Simulation summary

K$_{2}$CaSn$_{2}$S$_{4}$ (C2/m, monoclinic) by r2SCAN+rVV10 -> layer ionisation energy 4.82 eV, layer electron affinity 2.29 eV, layer thickness between outermost nuclei 5.89 Å, layer spacing in the crystal 8.15 Å, shortest contact between layers 3.23 Å
BiAlSe (P2$_{1}$/m, monoclinic) by r2SCAN+rVV10 -> layer ionisation energy 4.51 eV, layer electron affinity 3.08 eV, layer thickness between outermost nuclei 3.15 Å, layer spacing in the crystal 6.01 Å, shortest contact between layers 3.74 Å
SrGe$_{2}$I$_{6}$ (C2/m, monoclinic) by r2SCAN+rVV10 -> layer ionisation energy 6.32 eV, layer electron affinity 3.67 eV, layer thickness between outermost nuclei 3.72 Å, layer strain when freed 0.0 %, layer spacing in the crystal 7.00 Å, shortest contact between layers 4.08 Å
Bi$_{2}$Te$_{3}$ (Pnma, orthorhombic) by r2SCAN+rVV10 -> layer ionisation energy 5.44 eV, layer electron affinity 4.11 eV, layer thickness between outermost nuclei 6.63 Å, layer spacing in the crystal 6.55 Å, shortest contact between layers 3.65 Å